Calculated properties

At the GGA-PBEsol level, Cs2U2O7 (C2/m) (+1.5% biaxial strain in the (001) plane) (remark: without LO-TO splitting) shows a maximum zone-center phonon frequency (no LO-TO splitting) of 768 cm⁻¹.
At the HSE06 level, RbHSe (No. 11) (remark: without LO-TO splitting) shows a maximum zone-center phonon frequency (no LO-TO splitting) of 2386 cm⁻¹.
According to MACE-MPA-0 (machine-learned potential), HfSn₃S₇Se (No. 160) (remark: without LO-TO splitting) has a maximum zone-center phonon frequency (no LO-TO splitting) of 319 cm⁻¹.
At the SevenNet-0 (machine-learned potential) level, NiAu₅Ag₂ (No. 139) (remark: without LO-TO splitting) shows a maximum zone-center phonon frequency (no LO-TO splitting) of 137 cm⁻¹.
According to GGA-PBEsol, MgLaNi₂P₂ (No. 164) (remark: without LO-TO splitting) has a maximum zone-center phonon frequency (no LO-TO splitting) of 326 cm⁻¹.
According to PET-OMat-S (machine-learned potential), Ru₂V₂CN₃ (No. 65) (remark: without LO-TO splitting) has a maximum zone-center phonon frequency (no LO-TO splitting) of 752 cm⁻¹.
According to MACE-MPA-0 (machine-learned potential), TaCo₂Al₅ (No. 139) (remark: without LO-TO splitting) has a maximum zone-center phonon frequency (no LO-TO splitting) of 378 cm⁻¹.
According to rVV10, C₄H₂N₂O₄ (No. 14) (at 6 GPa) (remark: without LO-TO splitting) has a maximum zone-center phonon frequency (no LO-TO splitting) of 3092 cm⁻¹.
At the GGA-PBEsol level, Co₂AuSn (No. 123) (+2% biaxial strain in the (100) plane, other dimensions held) (remark: without LO-TO splitting) shows a maximum zone-center phonon frequency (no LO-TO splitting) of 217 cm⁻¹.
According to PET-OMat-S (machine-learned potential), WCrPd₄ (No. 123) (remark: not the ground state; without LO-TO splitting) has a maximum zone-center phonon frequency (no LO-TO splitting) of 251 cm⁻¹.
According to GAM, FrAg₂CuTe₂ (No. 12) (remark: doubtful: it relaxed to a cell whose proportions differ from the given one's by over 8%; without LO-TO splitting) has a maximum zone-center phonon frequency (no LO-TO splitting) of 231 cm⁻¹.
At the r2SCAN+D3(BJ) level, Au₂N₂C₂SO (No. 6) (remark: without LO-TO splitting) shows a maximum zone-center phonon frequency (no LO-TO splitting) of 2295 cm⁻¹.
According to PET-MAD-S 1.6 (machine-learned potential), Pb₂Sn₄BeCdTe₈ (No. 69) (remark: without LO-TO splitting) has a maximum zone-center phonon frequency (no LO-TO splitting) of 214 cm⁻¹.
According to SevenNet-l3i5 (machine-learned potential), VMo2C2 (R-3m) (remark: without LO-TO splitting) has a maximum zone-center phonon frequency (no LO-TO splitting) of 597 cm⁻¹.
At the PET-OMat-S (machine-learned potential) level, GdScGa (No. 139) (remark: without LO-TO splitting) shows a maximum zone-center phonon frequency (no LO-TO splitting) of 252 cm⁻¹.
At the PET-OMat-S (machine-learned potential) level, Ta₇Ru (No. 139) (remark: without LO-TO splitting) shows a maximum zone-center phonon frequency (no LO-TO splitting) of 179 cm⁻¹.
At the PET-OMat-S (machine-learned potential) level, LaZr2Ir2 (I4/mmm) (remark: without LO-TO splitting) shows a maximum zone-center phonon frequency (no LO-TO splitting) of 223 cm⁻¹.
According to AM05, LiCa₂AgP₂ (No. 187) (remark: without LO-TO splitting) has a maximum zone-center phonon frequency (no LO-TO splitting) of 448 cm⁻¹.
According to GFN1-xTB (tight binding), Pb4HgSe2Te3 (I4mm) (remark: without LO-TO splitting) has a maximum zone-center phonon frequency (no LO-TO splitting) of 176 cm⁻¹.
According to GGA-PBEsol, Mn₅Ge (No. 155) (remark: not the ground state; without LO-TO splitting) has a maximum zone-center phonon frequency (no LO-TO splitting) of 321 cm⁻¹.
At the PET-OMat-S (machine-learned potential) level, Ga₆TeSSe (No. 8) (remark: without LO-TO splitting) shows a maximum zone-center phonon frequency (no LO-TO splitting) of 154 cm⁻¹.
According to PET-OMat-S (machine-learned potential), FeCoPd₄ (No. 11) (remark: without LO-TO splitting) has a maximum zone-center phonon frequency (no LO-TO splitting) of 223 cm⁻¹.
At the rev-vdW-DF2 level, GePBr (No. 186) (at 1 GPa) (remark: without LO-TO splitting) shows a maximum zone-center phonon frequency (no LO-TO splitting) of 338 cm⁻¹.
At the GGA-PBEsol level, Co2Pt2Ni3 (R-3m) (remark: without LO-TO splitting) shows a maximum zone-center phonon frequency (no LO-TO splitting) of 280 cm⁻¹.